Calculated properties

Calculations on CsCrVCl6 [P312] with r2SCAN+U+rVV10 yield an EFG V<sub>zz</sub> (Cs) of -9.45 ×10²¹ V/m², an EFG asymmetry (Cs) of 0.00, a size of the Cs NMR quadrupolar coupling C<sub>Q</sub> of 0.784 MHz, a highest zero-field quadrupole resonance frequency of the Cs nuclei of 0.168 MHz, an EFG V<sub>zz</sub> (Cr) of 0.35 ×10²¹ V/m² and an EFG asymmetry (Cr) of 0.00.
Calculations on CaMg<sub>2</sub>Zn<sub>2</sub>Ga<sub>2</sub> [R-3m, no. 166] with r2SCAN meta-GGA yield an incompressibility of 54 GPa.